amorphous SiO₂ surface with an OH density of 4.1 nm⁻², etch step (*O)SiF3 + HF(g) → *OH + SiF4(g) (HF breaking the last Si-O back bond; once the site has reacted with 2 HF), bonded neighbors of one Si in the initial state: F (1.56 Å), F (1.57 Å), F (1.57 Å), O (1.60 Å), lateral cell area 1.45 nm² / ωB97M-V//r²SCAN+rVV10 with a CCSD(T) cluster correction (remark: not checked against measurements; a better way to the gas may need less; one patch of a glass that a learned potential made; one site of one small amorphous model; the surface is metastable, as it has a lower form) / reaction energy of the product desorption step 0.34 eV
Si(111) whose top-layer Si atoms each carry one Cl, etch step (*Si)SiCl3 + *Si-Cl → *Si-*Si + SiCl4(g), where the two that stay were already bonded before the step (SiCl4 leaving, with a neighbour's Cl; once the site has reacted with 2 HCl), lateral cell area of 1.15 nm² / HSE06-D3(BJ)//r²SCAN+rVV10 (remark: r2SCAN+rVV10 missed its lab check on desorption; a better way to the gas may need less; includes the strain of a crowded layer) / reaction energy of the product desorption step 0.73 eV
β-phase Si₃N₄(0001) with surface group densities of 6.0 nm⁻² (NH₂) and 6.0 nm⁻² (NH), reaction N-H* + Mo(NtBu)2(NMe2)2 → N-Mo(NtBu)2(NMe2)* + HNMe2 (first ligand exchange), 1.50 nm² slab cell / ωB97M-V//r²SCAN+rVV10 (remark: not checked against measurements; includes a rearrangement after desorption) / E_des (product) -0.14 eV
chlorinated monoclinic HfO2(-111), with 2.3 terminal Cl and 6.9 bridging Cl per nm², etch step *HfCl2 + *O + HF(g) + HF(g) → *HfCl2-F + *O-H + HF(g) (HF splitting its H-F bond over HfCl2 and O, with a second HF as the proton's relay), at a site where one Hf atom starts bonded to O at 1.98, O at 2.03, O at 2.06, O at 2.17, O at 2.31, Cl at 2.42, Cl at 2.73 Å, 1.31 nm² cell / r²SCAN+rVV10 (remark: not checked against measurements; a better way to the gas may need less; includes the strain of a crowded layer) / reaction energy of the product desorption step 0.69 eV
otherwise clean Si(001)-2×1, with its top three layers of Ge, reaction H* + H* → H2(g) (recombinative desorption) at neighbouring atoms of two dimers in one row (Ge-H and Ge-H), 2.36 nm² slab cell / HSE06-D3(BJ)//r²SCAN+rVV10 (remark: not checked against measurements; a state with two lone dangling bonds may have a lower, spin-polarized form; includes a rearrangement after desorption) / E_des (product) -0.22 eV
hydroxylated α-Al2O3(1-102), with 4.1 terminal OH and 4.1 bridging OH per nm², etch step *Al + *OH + HBr(g) → *Al-Br + H2O(g) (HBr turning OH into H2O), lateral cell area of 1.22 nm² / r²SCAN+rVV10 (remark: not checked against measurements; a better way to the gas may need less) / reaction energy of the product desorption step 1.60 eV
H-covered GaN(000-1), reaction Mg(C5H5)2(g) + H* → MgC5H5* + C5H6(g) (exchange with a surface group; the molecule's C atom bonds to the surface group's H atom, and the rest of the molecule stays on the surface) at a surface N atom, H on three top atoms in four, 1.05 nm² cell / rev-vdW-DF2//r²SCAN+rVV10 (remark: not checked against measurements; includes a rearrangement after desorption) / E_des (product) -0.37 eV